DFT results

[DD-RSH-CAM] zinc monoxide, point defect Ag_i (remark: a lower state may be missing; this method missed its lab check on levels): ZPL (e⁻ capture at q = +2) = 3.30 eV, Franck-Condon shift d_FC for capture of an electron by a center of charge +2 = 0.86 eV, mean phonon energy of the q → q − 1 electron-capture transition with q = +2 = 46 meV, lower bound on the Huang–Rhys factor S for electron capture in charge state +2 = 18.7, classical electron capture barrier ΔE_b (initial charge +2) = 1.71 eV, emission peak energy for radiative electron capture in charge state +2 = 2.43 eV
[DD-RSH-CAM] Al7InN8 (Cm, monoclinic), point defect K_Al, ordered compound, not a random alloy, Wyckoff site 2a, 4 × N at d_avg = 1.91 Å (remark: a lower state may be missing): ZPL (e⁻ capture at q = -1) = 2.64 eV, Franck-Condon shift d_FC for capture of an electron by a center of charge -1 = 0.86 eV, mean phonon energy of the q → q − 1 electron-capture transition with q = -1 = 68 meV, lower bound on the Huang–Rhys factor S for electron capture in charge state -1 = 12.5, classical electron capture barrier ΔE_b (initial charge -1) = 0.93 eV, emission peak energy for radiative electron capture in charge state -1 = 1.79 eV
[HSE06] α-Al2O3 (R-3c), Ta on Al's site: ZPL (h⁺ capture at q = +1) = 4.41 eV, relaxation energy E_rel (hole capture, initial charge +1) = 1.16 eV, average phonon energy ⟨ħω⟩ for hole trapping at a defect of charge +1 = 93 meV, S (Huang–Rhys, lower bound) for h⁺ capture at q = +1 = 12.4, classical activation energy for non-radiative capture of a hole by the defect with charge +1 = 2.30 eV, vertical emission energy for radiative hole capture by the +1 state = 3.26 eV
[r2SCAN with HSE06 band edges] monoclinic HfO2 (P21/c), interstitial Au (remark: a lower state may be missing; the carriers may be the host's own): ZPL (h⁺ capture at q = -1) = 3.48 eV, relaxation energy E_rel (hole capture, initial charge -1) = 1.02 eV, average phonon energy ⟨ħω⟩ for hole trapping at a defect of charge -1 = 52 meV, S (Huang–Rhys, lower bound) for h⁺ capture at q = -1 = 19.6, classical activation energy for non-radiative capture of a hole by the defect with charge -1 = 1.48 eV, full width at half maximum of the emission band at room temperature for hole capture at charge -1 = 0.62 eV
[r2SCAN+rVV10 with HSE06 band edges] 3R-moly disulfide, point defect Cl_i (remark: a lower state may be missing): ZPL (e⁻ capture at q = 0) = 0.85 eV, Franck-Condon shift d_FC for capture of an electron by a center of charge 0 = 0.82 eV
[HSE06] silicon carbodiimide nitride (Aea2, orthorhombic), point defect As_i (remark: a lower state may be missing; this method missed its lab check on levels): ZPL (h⁺ capture at q = -1) = 2.95 eV, relaxation energy E_rel (hole capture, initial charge -1) = 1.28 eV, average phonon energy ⟨ħω⟩ for hole trapping at a defect of charge -1 = 86 meV, classical activation energy for non-radiative capture of a hole by the defect with charge -1 = 0.55 eV, vertical emission energy for radiative hole capture by the -1 state = 1.67 eV, full width at half maximum of the emission band at room temperature for hole capture at charge -1 = 0.81 eV
[r2SCAN with HSE06 band edges] wurtzite BeO (P63mc), interstitial Co (remark: a lower state may be missing; the guest may have taken a host atom's site): ZPL (e⁻ capture at q = +2) = 6.15 eV, Franck-Condon shift d_FC for capture of an electron by a center of charge +2 = 1.61 eV, emission bandwidth at room temperature for electron capture by a center of charge +2 = 0.90 eV
[DD-RSH-CAM] cubic dysprosium sesquioxide, point defect Cu_i (remark: a lower state may be missing; the carriers may be the host's own; this method missed its lab check on levels): ZPL (e⁻ capture at q = +2) = 3.72 eV, Franck-Condon shift d_FC for capture of an electron by a center of charge +2 = 1.69 eV, emission peak energy for radiative electron capture in charge state +2 = 2.03 eV, emission bandwidth at room temperature for electron capture by a center of charge +2 = 0.80 eV
[HSE06] 2H-WS2 (P63/mmc), interstitial Ni (remark: a lower state may be missing; this method missed its lab check on levels): ZPL (e⁻ capture at q = +1) = 1.18 eV, Franck-Condon shift d_FC for capture of an electron by a center of charge +1 = 0.16 eV, mean phonon energy of the q → q − 1 electron-capture transition with q = +1 = 38 meV, lower bound on the Huang–Rhys factor S for electron capture in charge state +1 = 4.2, classical electron capture barrier ΔE_b (initial charge +1) = 1.63 eV, emission peak energy for radiative electron capture in charge state +1 = 1.02 eV
[HSE06] cubic SrTiO3 (Pm-3m), Mo on Sr's site (remark: a charge may not be stable): ZPL (h⁺ capture at q = +3) = 2.01 eV, relaxation energy E_rel (hole capture, initial charge +3) = 1.02 eV, average phonon energy ⟨ħω⟩ for hole trapping at a defect of charge +3 = 65 meV, S (Huang–Rhys, lower bound) for h⁺ capture at q = +3 = 15.6, classical activation energy for non-radiative capture of a hole by the defect with charge +3 = 0.24 eV, vertical emission energy for radiative hole capture by the +3 state = 0.99 eV
[r2SCAN with HSE06 band edges] GeSi3 (P-4m2, tetragonal), point defect Na_Ge, atomically ordered alloy (remark: this method missed its lab check on levels): ZPL (e⁻ capture at q = +1) = 0.65 eV, Franck-Condon shift d_FC for capture of an electron by a center of charge +1 = 0.14 eV, mean phonon energy of the q → q − 1 electron-capture transition with q = +1 = 24 meV, lower bound on the Huang–Rhys factor S for electron capture in charge state +1 = 5.8, classical electron capture barrier ΔE_b (initial charge +1) = 0.46 eV, emission bandwidth at room temperature for electron capture by a center of charge +1 = 0.21 eV
[HSE06] wurtzite CdSe (P63mc), Ta on Cd's site: ZPL (e⁻ capture at q = +3) = 0.94 eV, Franck-Condon shift d_FC for capture of an electron by a center of charge +3 = 0.30 eV, mean phonon energy of the q → q − 1 electron-capture transition with q = +3 = 24 meV, lower bound on the Huang–Rhys factor S for electron capture in charge state +3 = 12.4, classical electron capture barrier ΔE_b (initial charge +3) = 0.33 eV, emission peak energy for radiative electron capture in charge state +3 = 0.63 eV